According to r²SCAN+rVV10, CH₃NH₃SnBr₃ (No. 6) has a magnetization M of 0.00 Bohr magnetons per atom.
According to r²SCAN, LaAl2C2 (P-3m1) has a magnetization M of 0.00 Bohr magnetons per atom.
At the r²SCAN+rVV10 level, Na₂InPb (No. 47) shows a magnetization M of 0.00 Bohr magnetons per atom.
According to r²SCAN, NaGa₂ (No. 191) has a magnetization M of 0.00 Bohr magnetons per atom.
At the r²SCAN level, LiTlSb₂ (No. 123) shows a magnetization M of 0.00 Bohr magnetons per atom.
According to r²SCAN, LiMgPtCu (No. 216) has a magnetization M of 0.00 Bohr magnetons per atom.
At the GGA-PBE level, CsNa₂Sb (No. 225) shows a magnetization M of 0.00 Bohr magnetons per atom.
According to r²SCAN, Ba₂Y₅Mg₆ (No. 123) (remark: the magnetic order is undecided) has a magnetization M of 0.05 Bohr magnetons per atom.